Crystal	Method	Remark	Result
tetragonal YSi2(001)/tetragonal HfO2(001) contact	r²SCAN+rVV10 with HSE06 band edges	this method failed a lab check: a barrier's change between two metals on one substrate	electron injection barrier 1.44 eV; hole injection barrier 4.87 eV
cubic GeTe(111)/orthorhombic ZnCl2(100) heterojunction, fit 2	r²SCAN+rVV10 with HSE06 band edges	-	valence-band edge of GeTe above that of ZnCl2 2.91 eV; conduction-band edge of GeTe above that of ZnCl2 -2.38 eV
cubic YPt3(110)/cubic YN(100) contact	r²SCAN+rVV10 with HSE06 band edges	this method failed a lab check: a barrier's change between two metals on one substrate	electron injection barrier -0.0477 eV; hole injection barrier 1.11 eV
monoclinic LuNbO4(22-1)/rhombohedral Cs2O(0001) heterojunction, fit 2	r²SCAN+rVV10 with HSE06 band edges	-	valence-band edge of LuNbO4 above that of Cs2O -4.20 eV; conduction-band edge of LuNbO4 above that of Cs2O -1.26 eV
tetragonal HfO2(100) on top of rhombohedral SrZrN2(10-14)	r²SCAN+rVV10	-	interface separation energy 2.03 J/m2; minimum atom–atom distance between film and substrate 2.15 angstrom; dipole potential step across the interface 1.33 eV
hexagonal Re(0001) on top of trigonal Ho2O2Se(0001)	r²SCAN+rVV10	-	minimum atom–atom distance between film and substrate 2.23 angstrom; dipole potential step across the interface 1.50 eV
Sr3Nb on amorphous Al2O3	r2SCAN	a learned potential made the glass	work function of the separated electrode 2.58 eV
orthorhombic HfSi2(010) on top of cubic TiN(100), fit 2	r²SCAN+rVV10	-	interface separation energy 2.15 J/m2; minimum atom–atom distance between film and substrate 1.88 angstrom; work function of HfSi2 minus that of TiN 0.866 eV